Simulation summary

elementary step MoO(OH)* + * → MoO<sub>2</sub>* + H* on Mo(321); harmonic transition-state theory on rev-vdW-DF2 (remark: this method missed its lab check on barriers); decadic logarithm of the forward rate coefficient in s⁻¹ at 200 °C: 10.2; decadic logarithm of the forward rate coefficient in s⁻¹ at 300 °C: 10.6; decadic logarithm of the forward rate coefficient in s⁻¹ at 400 °C: 11.0; base-10 logarithm of the per-site reverse rate constant in s⁻¹ at 300 °C and unit coverages: -1.9
elementary step CH<sub>3</sub>CH(CH<sub>3</sub>)OH* + * → CH<sub>3</sub>C(CH<sub>3</sub>)OH* + H* on Co(0001); harmonic transition-state theory on optB88-vdW//rev-vdW-DF2 (remark: the same calculation in rev-vdW-DF2 missed its lab check on barriers); decadic logarithm of the forward rate coefficient in s⁻¹ at 200 °C: 2.8; decadic logarithm of the forward rate coefficient in s⁻¹ at 300 °C: 4.5; decadic logarithm of the forward rate coefficient in s⁻¹ at 400 °C: 5.7; base-10 logarithm of the per-site reverse rate constant in s⁻¹ at 300 °C and unit coverages: 7.1; log10 of the reactive sticking coefficient at 300 °C: -5.6
surface reaction NH<sub>3</sub>_ads → NH<sub>2</sub>_ads + H_ads on CoAl(110), Al/Co termination; harmonic transition-state theory on r²SCAN+rVV10//rev-vdW-DF2 (remark: the same calculation in rev-vdW-DF2 missed its lab check on barriers; the slab's lower magnetic state isn't used); decadic logarithm of the forward rate coefficient in s⁻¹ at 200 °C: 3.7; decadic logarithm of the forward rate coefficient in s⁻¹ at 300 °C: 5.2; decadic logarithm of the forward rate coefficient in s⁻¹ at 400 °C: 6.3; base-10 logarithm of the per-site reverse rate constant in s⁻¹ at 300 °C and unit coverages: 0.6; log10 of the reactive sticking coefficient at 300 °C: -1.3
the reaction Al(Me-amd)(CH3)2* → Al(Me-amd)(CH3)* + CH3* on Ru(0001), Me-amd: N,N'-dimethylacetamidinate; harmonic transition-state theory on r²SCAN+rVV10//rev-vdW-DF2 (remark: the same calculation in rev-vdW-DF2 missed its lab check on barriers; a bond is so stretched that an adsorbate may be little more than its pieces); decadic logarithm of the forward rate coefficient in s⁻¹ at 200 °C: 11.4; decadic logarithm of the forward rate coefficient in s⁻¹ at 300 °C: 11.6; decadic logarithm of the forward rate coefficient in s⁻¹ at 400 °C: 11.8